First-principles data

[DFT-r2SCAN] VMo3 in Fm-3m: one-dimensional r.m.s. amplitude of vibration of vanadium atoms at 0 K = 0.038 angstrom, one-dimensional r.m.s. amplitude of vibration of molybdenum atoms at 0 K = 0.031 angstrom
[DFT-r2SCAN] BiZrTaO6 in P-31c, no. 163: one-dimensional r.m.s. amplitude of vibration of bismuth atoms at 0 K = 0.036 angstrom, one-dimensional r.m.s. amplitude of vibration of zirconium atoms at 0 K = 0.036 angstrom, one-dimensional r.m.s. amplitude of vibration of tantalum atoms at 0 K = 0.030 angstrom, one-dimensional r.m.s. amplitude of vibration of oxygen atoms at 0 K = 0.058 angstrom
[r2SCAN+rVV10] Ba3Bi2 in P-3m1, no. 164: one-dimensional r.m.s. amplitude of vibration of barium atoms at 0 K = 0.046 angstrom, one-dimensional r.m.s. amplitude of vibration of bismuth atoms at 0 K = 0.039 angstrom
[r2SCAN+rVV10] GeSb2Te4 in R3m, no. 160: one-dimensional r.m.s. amplitude of vibration of germanium atoms at 0 K = 0.050 angstrom, one-dimensional r.m.s. amplitude of vibration of antimony atoms at 0 K = 0.044 angstrom, one-dimensional r.m.s. amplitude of vibration of tellurium atoms at 0 K = 0.042 angstrom
[DFT-r2SCAN] Er2S3 in Pnma, no. 62: one-dimensional r.m.s. amplitude of vibration of erbium atoms at 0 K = 0.033 angstrom, one-dimensional r.m.s. amplitude of vibration of sulfur atoms at 0 K = 0.049 angstrom
[r2SCAN+U] KNiAl2(PO4)3·2H2O in C2/c: one-dimensional r.m.s. amplitude of vibration of potassium atoms at 0 K = 0.078 angstrom, one-dimensional r.m.s. amplitude of vibration of nickel atoms at 0 K = 0.042 angstrom, one-dimensional r.m.s. amplitude of vibration of aluminum atoms at 0 K = 0.043 angstrom, one-dimensional r.m.s. amplitude of vibration of hydrogen atoms at 0 K = 0.139 angstrom, one-dimensional r.m.s. amplitude of vibration of phosphorus atoms at 0 K = 0.040 angstrom, one-dimensional r.m.s. amplitude of vibration of oxygen atoms at 0 K = 0.060 angstrom
[DFT-r2SCAN] ZrS2 in Fd-3m: one-dimensional r.m.s. amplitude of vibration of zirconium atoms at 0 K = 0.042 angstrom, one-dimensional r.m.s. amplitude of vibration of sulfur atoms at 0 K = 0.051 angstrom
[DFT-r2SCAN] CuZn2F6 in P21/c, no. 14: one-dimensional r.m.s. amplitude of vibration of copper atoms at 0 K = 0.044 angstrom, one-dimensional r.m.s. amplitude of vibration of zinc atoms at 0 K = 0.044 angstrom, one-dimensional r.m.s. amplitude of vibration of fluorine atoms at 0 K = 0.064 angstrom
[r2SCAN+U] Gd2W2O7 in I41/a, no. 88: one-dimensional r.m.s. amplitude of vibration of gadolinium atoms at 0 K = 0.033 angstrom, one-dimensional r.m.s. amplitude of vibration of tungsten atoms at 0 K = 0.026 angstrom, one-dimensional r.m.s. amplitude of vibration of oxygen atoms at 0 K = 0.055 angstrom
[r2SCAN+U] CrSnF4 in C2/c: one-dimensional r.m.s. amplitude of vibration of chromium atoms at 0 K = 0.046 angstrom, one-dimensional r.m.s. amplitude of vibration of tin atoms at 0 K = 0.043 angstrom, one-dimensional r.m.s. amplitude of vibration of fluorine atoms at 0 K = 0.069 angstrom
[DFT-r2SCAN] monoclinic SrNb2O6: one-dimensional r.m.s. amplitude of vibration of strontium atoms at 0 K = 0.040 angstrom, one-dimensional r.m.s. amplitude of vibration of niobium atoms at 0 K = 0.032 angstrom, one-dimensional r.m.s. amplitude of vibration of oxygen atoms at 0 K = 0.056 angstrom
[DFT-r2SCAN] Sr3YIrO6 in R-3c, no. 167: one-dimensional r.m.s. amplitude of vibration of strontium atoms at 0 K = 0.038 angstrom, one-dimensional r.m.s. amplitude of vibration of yttrium atoms at 0 K = 0.034 angstrom, one-dimensional r.m.s. amplitude of vibration of iridium atoms at 0 K = 0.026 angstrom, one-dimensional r.m.s. amplitude of vibration of oxygen atoms at 0 K = 0.057 angstrom
[r2SCAN+rVV10] BN in P-6m2, no. 187: one-dimensional r.m.s. amplitude of vibration of boron atoms at 0 K = 0.052 angstrom, one-dimensional r.m.s. amplitude of vibration of nitrogen atoms at 0 K = 0.052 angstrom
[DFT-r2SCAN] spinel MgSc2Se4 in Fd-3m: one-dimensional r.m.s. amplitude of vibration of magnesium atoms at 0 K = 0.059 angstrom, one-dimensional r.m.s. amplitude of vibration of scandium atoms at 0 K = 0.049 angstrom, one-dimensional r.m.s. amplitude of vibration of selenium atoms at 0 K = 0.043 angstrom
[DFT-r2SCAN] Li3Y3HfS8 in R-3m, no. 166: one-dimensional r.m.s. amplitude of vibration of lithium atoms at 0 K = 0.115 angstrom, one-dimensional r.m.s. amplitude of vibration of yttrium atoms at 0 K = 0.041 angstrom, one-dimensional r.m.s. amplitude of vibration of hafnium atoms at 0 K = 0.034 angstrom, one-dimensional r.m.s. amplitude of vibration of sulfur atoms at 0 K = 0.051 angstrom
[r2SCAN+U] Cu3MgFe2O8 in R-3m, no. 166: one-dimensional r.m.s. amplitude of vibration of copper atoms at 0 K = 0.037 angstrom, one-dimensional r.m.s. amplitude of vibration of magnesium atoms at 0 K = 0.048 angstrom, one-dimensional r.m.s. amplitude of vibration of iron atoms at 0 K = 0.039 angstrom, one-dimensional r.m.s. amplitude of vibration of oxygen atoms at 0 K = 0.056 angstrom
[DFT-r2SCAN] BaMg2V2O8 in I41/acd, no. 142: one-dimensional r.m.s. amplitude of vibration of barium atoms at 0 K = 0.037 angstrom, one-dimensional r.m.s. amplitude of vibration of magnesium atoms at 0 K = 0.051 angstrom, one-dimensional r.m.s. amplitude of vibration of vanadium atoms at 0 K = 0.037 angstrom, one-dimensional r.m.s. amplitude of vibration of oxygen atoms at 0 K = 0.058 angstrom
[r2SCAN+rVV10] C14H24Cl12MnN8Nb6 in Fm-3m, no. 225: one-dimensional r.m.s. amplitude of vibration of manganese atoms at 0 K = 0.047 angstrom, one-dimensional r.m.s. amplitude of vibration of niobium atoms at 0 K = 0.037 angstrom, one-dimensional r.m.s. amplitude of vibration of carbon atoms at 0 K = 0.076 angstrom, one-dimensional r.m.s. amplitude of vibration of nitrogen atoms at 0 K = 0.081 angstrom, one-dimensional r.m.s. amplitude of vibration of hydrogen atoms at 0 K = 0.156 angstrom, one-dimensional r.m.s. amplitude of vibration of chlorine atoms at 0 K = 0.056 angstrom
[DFT-r2SCAN] Zn2GeSe4 in I-42m, no. 121: one-dimensional r.m.s. amplitude of vibration of zinc atoms at 0 K = 0.049 angstrom, one-dimensional r.m.s. amplitude of vibration of germanium atoms at 0 K = 0.041 angstrom, one-dimensional r.m.s. amplitude of vibration of selenium atoms at 0 K = 0.044 angstrom
[r2SCAN+rVV10] Cu2SO4 in Fddd, no. 70: one-dimensional r.m.s. amplitude of vibration of copper atoms at 0 K = 0.053 angstrom, one-dimensional r.m.s. amplitude of vibration of sulfur atoms at 0 K = 0.043 angstrom, one-dimensional r.m.s. amplitude of vibration of oxygen atoms at 0 K = 0.065 angstrom
[DFT-r2SCAN] HoPtSn in P-62m, no. 189: one-dimensional r.m.s. amplitude of vibration of holmium atoms at 0 K = 0.034 angstrom, one-dimensional r.m.s. amplitude of vibration of platinum atoms at 0 K = 0.033 angstrom, one-dimensional r.m.s. amplitude of vibration of tin atoms at 0 K = 0.034 angstrom
[r2SCAN+U] Rb2CoO3 in Cmce, no. 64: one-dimensional r.m.s. amplitude of vibration of rubidium atoms at 0 K = 0.051 angstrom, one-dimensional r.m.s. amplitude of vibration of cobalt atoms at 0 K = 0.042 angstrom, one-dimensional r.m.s. amplitude of vibration of oxygen atoms at 0 K = 0.068 angstrom
[DFT-r2SCAN] SrLaCuS3 in Pnma, no. 62: one-dimensional r.m.s. amplitude of vibration of strontium atoms at 0 K = 0.043 angstrom, one-dimensional r.m.s. amplitude of vibration of lanthanum atoms at 0 K = 0.036 angstrom, one-dimensional r.m.s. amplitude of vibration of copper atoms at 0 K = 0.051 angstrom, one-dimensional r.m.s. amplitude of vibration of sulfur atoms at 0 K = 0.051 angstrom
[DFT-r2SCAN] NaLi2Sb in Fm-3m: one-dimensional r.m.s. amplitude of vibration of sodium atoms at 0 K = 0.077 angstrom, one-dimensional r.m.s. amplitude of vibration of lithium atoms at 0 K = 0.097 angstrom, one-dimensional r.m.s. amplitude of vibration of antimony atoms at 0 K = 0.041 angstrom